Simulation summary

| Formula | Space group | Case | Theory | Remark | Result |
|---|---|---|---|---|---|
| 4H-SiC | P6_3mc, hexagonal | Ti_{Si}–Mg_{Si}, both defects at cubic (k) sites of the Si sublattice, net magnetic moment 2 μB when the charge is 0 and 1 μB when it is -1 | HSE06 + one-dimensional multiphonon theory | the spin is unsure; from an extrapolated curve; near or past the s-wave limit, so it only shows fast capture; depends on where the coupling is taken; such values missed their lab check badly, and real capture can be far faster | direct multiphonon hole capture cross-section at room temperature, charge state -1 3.2e-14 cm²; direct multiphonon hole capture cross-section at 150 K, charge state -1 5.7e-14 cm²; direct multiphonon hole capture cross-section at 450 K, charge state -1 2.6e-14 cm²; direct multiphonon rate coefficient for hole capture at room temperature into the defect with initial charge q = -1 2.9e-07 cm³/s; apparent activation energy Eσ for hole capture at charge -1, from the cross-section near 300 K -0.02 eV |
| monoclinic InGaZnO4 | P2/m, monoclinic | V_{Ga}–Al_{Zn}, ordered-cation model, N↑ − N↓ equivalent to 1 μB at q = -1 and 0 μB at q = -2 | r2SCAN + one-dimensional multiphonon theory with HSE06 coupling | one charge is never the lowest (negative U); the same atoms are lower as another defect; such values missed their lab check badly, and real capture can be far faster | electron capture cross-section σn at room temperature via direct multiphonon emission, defect charge q = -1 before capture 2.9e-19 cm² |
| monoclinic ZrO2 | - | C_{O} center, O site surrounded by 3 Zr atoms averaging 2.09 Å away, m_tot(q = +4) = 0 μB, m_tot(q = +3) = 1 μB | DD-r2SCAN + one-dimensional multiphonon theory with HSE06 coupling | it has rearranged away from the named sites; other routes probably dominate; such values missed their lab check badly, and real capture can be far faster | electron capture cross-section σn at room temperature via direct multiphonon emission, defect charge q = +4 before capture 2.3e-20 cm² |
| wurtzite GaN | P63mc | As on N's site next to As on N's site, net spin 1 μB at charge +1 and 0 μB at charge 0 | r2SCAN + one-dimensional multiphonon theory with HSE06 coupling | other routes probably dominate; such values missed their lab check badly, and real capture can be far faster | electron capture cross-section σn at room temperature via direct multiphonon emission, defect charge q = +1 before capture 2.2e-21 cm² |
| diamond cubic Si | - | Fe_{i}–Al_{Si}, spin-polarized, total moment 4 μB at charge state +1 and 3 μB at charge state 0 | HSE06 + one-dimensional multiphonon theory | from an extrapolated curve; such values missed their lab check badly, and real capture can be far faster | direct multiphonon hole capture cross-section at room temperature, charge state 0 1.3e-15 cm²; direct multiphonon hole capture cross-section at 150 K, charge state 0 1.3e-15 cm²; direct multiphonon hole capture cross-section at 450 K, charge state 0 1.2e-15 cm²; direct multiphonon rate coefficient for hole capture at room temperature into the defect with initial charge q = 0 2e-08 cm³/s; apparent activation energy Eσ for hole capture at charge 0, from the cross-section near 300 K 0.00 eV |
| B4 ZnO | - | Sb_{Zn} center, M_tot = 0 μ_B at q = +3, M_tot = 1 μ_B at q = +2, metastable state at q = +2 | HSE06 + one-dimensional multiphonon theory | one charge is never the lowest (negative U); from an extrapolated curve; near or past the s-wave limit, so it only shows fast capture; such values missed their lab check badly, and real capture can be far faster | electron capture cross-section σn at room temperature via direct multiphonon emission, defect charge q = +3 before capture 2.3e-11 cm²; electron capture cross-section σn at 150 K via direct multiphonon emission, defect charge q = +3 before capture 4.8e-11 cm²; electron capture cross-section σn at 450 K via direct multiphonon emission, defect charge q = +3 before capture 1.4e-11 cm²; nonradiative electron capture coefficient at room temperature, direct multiphonon emission, for a center initially in charge state +3 0.00054 cm³/s; activation energy of the electron capture cross-section near 300 K, charge state +3 -0.03 eV |
| A-La2O3 | - | Cr_{La} center, spin-polarized, total moment 0 μB at charge state +3 and 1 μB at charge state +2 | HISS + one-dimensional multiphonon theory with HSE06 coupling | a lower electronic state was found; the host also self-traps holes; such values missed their lab check badly, and real capture can be far faster | direct multiphonon hole capture cross-section at room temperature, charge state +2 9.8e-19 cm² |
| monoclinic HfO2 | P2_1/c, monoclinic | H_{i}–Ca_{Hf}, spin-polarized, total moment 1 μB at charge state 0 and 0 μB at charge state -1 | DD-r2SCAN + one-dimensional multiphonon theory with HSE06 coupling | one charge is never the lowest (negative U); the host also self-traps holes; from an extrapolated curve; near or past the s-wave limit, so it only shows fast capture; such values missed their lab check badly, and real capture can be far faster | direct multiphonon hole capture cross-section at room temperature, charge state -1 1.5e-12 cm² |
| β-Si3N4 | - | H_{i}–Ge_{Si}, spin-polarized, total moment 0 μB at charge state +1 and 1 μB at charge state 0 | r2SCAN + one-dimensional multiphonon theory with HSE06 coupling | it has rearranged away from the named sites; one charge is never the lowest (negative U); one vibration describes it poorly; from an extrapolated curve; other routes probably dominate; such values missed their lab check badly, and real capture can be far faster | electron capture cross-section σn at room temperature via direct multiphonon emission, defect charge q = +1 before capture 1.6e-22 cm² |
| zinc-blende GaAs | F-43m | Sn on Ga's site next to a vacancy of As, net spin 0 μB at charge +2 and 1 μB at charge +1 | r2SCAN + one-dimensional multiphonon theory with HSE06 coupling | one charge is never the lowest (negative U); the carrier changes its orbital on the way; such values missed their lab check badly, and real capture can be far faster | direct multiphonon hole capture cross-section at room temperature, charge state +1 2e-16 cm² |
| cubic BN | F-43m, cubic | B_{i} center, spin-polarized, total moment 0 μB at charge state +3 and 1 μB at charge state +2 | HSE06 + one-dimensional multiphonon theory | one charge is never the lowest (negative U); one vibration describes it poorly; from an extrapolated curve; near or past the s-wave limit, so it only shows fast capture; such values missed their lab check badly, and real capture can be far faster | electron capture cross-section σn at room temperature via direct multiphonon emission, defect charge q = +3 before capture 4.2e-13 cm²; electron capture cross-section σn at 150 K via direct multiphonon emission, defect charge q = +3 before capture 8.4e-13 cm²; electron capture cross-section σn at 450 K via direct multiphonon emission, defect charge q = +3 before capture 2.8e-13 cm²; nonradiative electron capture coefficient at room temperature, direct multiphonon emission, for a center initially in charge state +3 7.6e-06 cm³/s; activation energy of the electron capture cross-section near 300 K, charge state +3 -0.03 eV |
| bixbyite In2O3 | Ia-3, cubic | H_{i}–Zn_{In}, In site in a shell of 6 O, mean radius 2.19 Å, charge states +1 and 0 with net moments of 1 μB and 0 μB respectively, the 0 state being metastable | HSE06 + one-dimensional multiphonon theory | other routes probably dominate; such values missed their lab check badly, and real capture can be far faster | electron capture cross-section σn at room temperature via direct multiphonon emission, defect charge q = +1 before capture 1.4e-17 cm²; electron capture cross-section σn at 150 K via direct multiphonon emission, defect charge q = +1 before capture 3.8e-18 cm²; electron capture cross-section σn at 450 K via direct multiphonon emission, defect charge q = +1 before capture 3.3e-17 cm²; nonradiative electron capture coefficient at room temperature, direct multiphonon emission, for a center initially in charge state +1 3.5e-10 cm³/s; activation energy of the electron capture cross-section near 300 K, charge state +1 0.06 eV |
| sapphire (Al2O3) | - | Mg_{Al} center, spin-polarized, total moment 1 μB at charge state 0 and 0 μB at charge state -1 | HSE06 + one-dimensional multiphonon theory | from an extrapolated curve; near or past the s-wave limit, so it only shows fast capture; such values missed their lab check badly, and real capture can be far faster | direct multiphonon hole capture cross-section at room temperature, charge state -1 5e-14 cm²; direct multiphonon hole capture cross-section at 150 K, charge state -1 9.2e-14 cm²; direct multiphonon hole capture cross-section at 450 K, charge state -1 3.8e-14 cm²; direct multiphonon rate coefficient for hole capture at room temperature into the defect with initial charge q = -1 4e-07 cm³/s; apparent activation energy Eσ for hole capture at charge -1, from the cross-section near 300 K -0.02 eV |
| cubic C | Fd-3m, cubic | Cl_{C} center, spin-polarized, total moment 3 μB at charge state 0 and 2 μB at charge state -1 | HISS + one-dimensional multiphonon theory with HSE06 coupling | the spin is unsure; from an extrapolated curve; such values missed their lab check badly, and real capture can be far faster | electron capture cross-section σn at room temperature via direct multiphonon emission, defect charge q = 0 before capture 1.1e-19 cm² |
| tetragonal SrTiO3 | - | Cd_{Ti} center, M_tot = 1 μ_B at q = +1, M_tot = 0 μ_B at q = 0, metastable state at q = 0 | HISS + one-dimensional multiphonon theory with HSE06 coupling | depends on the cell's size; may include a distortion of the host itself; other routes probably dominate; such values missed their lab check badly, and real capture can be far faster | electron capture cross-section σn at room temperature via direct multiphonon emission, defect charge q = +1 before capture 6.4e-20 cm² |
| β-Ga2O3 | C2/m, monoclinic | V_{O}–Ca_{Ga}, mean bond lengths 2.00 Å to the 6 O neighbours of the Ga site and 1.87 Å to the 3 Ga neighbours of the O site, net magnetization 1 μB at charge 0 and 0 μB at charge -1, metastable configuration of charge 0 | DD-r2SCAN + one-dimensional multiphonon theory with HSE06 coupling | one charge is never the lowest (negative U); such values missed their lab check badly, and real capture can be far faster | electron capture cross-section σn at room temperature via direct multiphonon emission, defect charge q = 0 before capture 2.8e-15 cm² |
| cubic Y2O3 | - | Sb_{Y} center, Y site surrounded by 6 O atoms averaging 2.28 Å away, m_tot(q = -1) = 1 μB, m_tot(q = -2) = 0 μB | HSE06 + one-dimensional multiphonon theory | one charge is never the lowest (negative U); such values missed their lab check badly, and real capture can be far faster | electron capture cross-section σn at room temperature via direct multiphonon emission, defect charge q = -1 before capture 1.6e-17 cm²; electron capture cross-section σn at 150 K via direct multiphonon emission, defect charge q = -1 before capture 4.5e-18 cm²; electron capture cross-section σn at 450 K via direct multiphonon emission, defect charge q = -1 before capture 2.7e-17 cm²; nonradiative electron capture coefficient at room temperature, direct multiphonon emission, for a center initially in charge state -1 2.6e-10 cm³/s; activation energy of the electron capture cross-section near 300 K, charge state -1 0.04 eV |
| cubic Sc2O3 | Ia-3, cubic | N_{O} center, spin-polarized, total moment 1 μB at charge state 0 and 0 μB at charge state -1 | DD-r2SCAN + one-dimensional multiphonon theory with HSE06 coupling | other routes probably dominate; such values missed their lab check badly, and real capture can be far faster | direct multiphonon hole capture cross-section at room temperature, charge state -1 2.4e-19 cm² |
| rutile SnO2 | P42/mnm | Fe on Sn's site, net spin 3 μB at charge +1 and 4 μB at charge 0 | HSE06 + one-dimensional multiphonon theory | a lower electronic state was found; other routes probably dominate; such values missed their lab check badly, and real capture can be far faster | direct multiphonon hole capture cross-section at room temperature, charge state 0 1.1e-17 cm²; direct multiphonon hole capture cross-section at 150 K, charge state 0 1.6e-17 cm²; direct multiphonon hole capture cross-section at 450 K, charge state 0 7.9e-18 cm²; direct multiphonon rate coefficient for hole capture at room temperature into the defect with initial charge q = 0 1e-10 cm³/s; apparent activation energy Eσ for hole capture at charge 0, from the cross-section near 300 K -0.02 eV |
| HfZrO4 | Pc | Rh on Hf's site, net spin 0 μB at charge -1 and 1 μB at charge -2 | r2SCAN + one-dimensional multiphonon theory with HSE06 coupling | the host also self-traps holes; other routes probably dominate; such values missed their lab check badly, and real capture can be far faster | direct multiphonon hole capture cross-section at room temperature, charge state -2 8.4e-20 cm² |
| rutile GeO2 | P4_2/mnm, tetragonal | Cd_{Ge} center, spin-polarized, total moment 1 μB at charge state -1 and 0 μB at charge state -2 | HSE06 + one-dimensional multiphonon theory | other routes probably dominate; such values missed their lab check badly, and real capture can be far faster | direct multiphonon hole capture cross-section at room temperature, charge state -2 3.5e-21 cm²; direct multiphonon hole capture cross-section at 150 K, charge state -2 5.5e-21 cm²; direct multiphonon hole capture cross-section at 450 K, charge state -2 3.4e-21 cm²; direct multiphonon rate coefficient for hole capture at room temperature into the defect with initial charge q = -2 3.6e-14 cm³/s; apparent activation energy Eσ for hole capture at charge -2, from the cross-section near 300 K -0.01 eV |
| ZB InP | - | In_{P} center, spin-polarized, total moment 0 μB at charge state +4 and 1 μB at charge state +3 | HSE06 + one-dimensional multiphonon theory | one charge is never the lowest (negative U); the carrier changes its orbital on the way; such values missed their lab check badly, and real capture can be far faster | direct multiphonon hole capture cross-section at room temperature, charge state +3 3.2e-18 cm²; direct multiphonon hole capture cross-section at 150 K, charge state +3 2.7e-19 cm²; direct multiphonon hole capture cross-section at 450 K, charge state +3 8.8e-18 cm²; direct multiphonon rate coefficient for hole capture at room temperature into the defect with initial charge q = +3 4.6e-11 cm³/s; apparent activation energy Eσ for hole capture at charge +3, from the cross-section near 300 K 0.07 eV |
| rutile TiO2 | - | Cr_{Ti} center, spin-polarized, total moment 0 μB at charge state +2 and 1 μB at charge state +1 | DD-r2SCAN + one-dimensional multiphonon theory with HSE06 coupling | a lower electronic state was found; depends on the cell's size; from an extrapolated curve; other routes probably dominate; such values missed their lab check badly, and real capture can be far faster | electron capture cross-section σn at room temperature via direct multiphonon emission, defect charge q = +2 before capture 9.1e-24 cm² |
| cubic ZnSe | - | Se_{Zn} center, spin-polarized, total moment 0 μB at charge state +2 and 1 μB at charge state +1 | HSE06 + one-dimensional multiphonon theory | the carrier changes its orbital on the way; from an extrapolated curve; other routes probably dominate; such values missed their lab check badly, and real capture can be far faster | electron capture cross-section σn at room temperature via direct multiphonon emission, defect charge q = +2 before capture 3.1e-19 cm²; electron capture cross-section σn at 150 K via direct multiphonon emission, defect charge q = +2 before capture 2.1e-22 cm²; electron capture cross-section σn at 450 K via direct multiphonon emission, defect charge q = +2 before capture 9.2e-18 cm²; nonradiative electron capture coefficient at room temperature, direct multiphonon emission, for a center initially in charge state +2 9.9e-12 cm³/s; activation energy of the electron capture cross-section near 300 K, charge state +2 0.25 eV |
| sinoite (Si2N2O) | - | Sb_{Si} center, spin-polarized, total moment 0 μB at charge state -1 and 1 μB at charge state -2 | HISS + one-dimensional multiphonon theory with HSE06 coupling | one charge is never the lowest (negative U); the same atoms are lower as another defect; depends on where the coupling is taken; such values missed their lab check badly, and real capture can be far faster | electron capture cross-section σn at room temperature via direct multiphonon emission, defect charge q = -1 before capture 2.9e-20 cm² |
| w-AlN | - | Ir_{Al} center, spin-polarized, total moment 3 μB at charge state -1 and 2 μB at charge state -2 | HSE06 + one-dimensional multiphonon theory | the carrier changes its orbital on the way; from an extrapolated curve; such values missed their lab check badly, and real capture can be far faster | electron capture cross-section σn at room temperature via direct multiphonon emission, defect charge q = -1 before capture 4.2e-17 cm²; electron capture cross-section σn at 150 K via direct multiphonon emission, defect charge q = -1 before capture 8.7e-18 cm²; electron capture cross-section σn at 450 K via direct multiphonon emission, defect charge q = -1 before capture 8.2e-17 cm²; nonradiative electron capture coefficient at room temperature, direct multiphonon emission, for a center initially in charge state -1 9e-10 cm³/s; activation energy of the electron capture cross-section near 300 K, charge state -1 0.05 eV |
| 2H-WSe2 | - | Re_{W} center, spin-polarized, total moment 0 μB at charge state +1 and 1 μB at charge state 0 | r2SCAN + one-dimensional multiphonon theory with HSE06 coupling | from an extrapolated curve; other routes probably dominate; such values missed their lab check badly, and real capture can be far faster | direct multiphonon hole capture cross-section at room temperature, charge state 0 1.4e-22 cm² |
| rocksalt MgO | - | Fe_{Mg} center, spin-polarized, total moment 4 μB at charge state 0 and 3 μB at charge state -1 | HSE06 + one-dimensional multiphonon theory | other routes probably dominate; such values missed their lab check badly, and real capture can be far faster | electron capture cross-section σn at room temperature via direct multiphonon emission, defect charge q = 0 before capture 9.3e-21 cm²; electron capture cross-section σn at 150 K via direct multiphonon emission, defect charge q = 0 before capture 9.8e-21 cm²; electron capture cross-section σn at 450 K via direct multiphonon emission, defect charge q = 0 before capture 1.1e-20 cm²; nonradiative electron capture coefficient at room temperature, direct multiphonon emission, for a center initially in charge state 0 1.8e-13 cm³/s; activation energy of the electron capture cross-section near 300 K, charge state 0 0.01 eV |